{"compound": "AuPdCa", "space_group": "Imma, No. 74", "method": "r2SCAN meta-GGA", "number of 4d electrons per palladium atom in filled states": 9.5, "barycentre of the filled part of the Pd 4d band referenced to the Fermi energy [eV]": -2.78, "number of 5d electrons per gold atom in filled states": 9.7, "barycentre of the filled part of the Au 5d band referenced to the Fermi energy [eV]": -4.92}
{"compound": "Be2Tl3NaCl8", "space_group": "P-3m1, No. 164", "method": "r2SCAN+rVV10", "number of 6s electrons per thallium atom in filled states": 1.9, "centroid of the occupied Tl 6s PDOS (E_VBM = 0) [eV]": -2.52, "number of 6p electrons per thallium atom in filled states": 0.6, "number of 3p electrons per chlorine atom in filled states": 5.4, "centroid of the occupied Cl 3p PDOS (E_VBM = 0) [eV]": -1.52}